Calculated properties

Task: estimate the r²SCAN result for CaPdAu$_3$ (#63).
Answer: R(450 nm) 51 %, R(550 nm) 54 %, R(633 nm) 58 % and R(650 nm) 59 %

Q: What does r²SCAN give for La$_3$Cu$_4$Ga$_4$ (#71)?
A: The R(450 nm) is 43 %, the R(550 nm) is 46 %, the R(633 nm) is 53 % and the R(650 nm) is 56 %.

Task: estimate the r²SCAN result for Mg4IrAg2 (R-3m).
Answer: R(450 nm) 65 %, R(550 nm) 66 %, R(633 nm) 60 % and R(650 nm) 58 %

Task: estimate the r²SCAN result for Ti$_5$NbIn$_4$ (#123).
Answer: R(450 nm) 50 %, R(550 nm) 52 %, R(633 nm) 55 % and R(650 nm) 55 %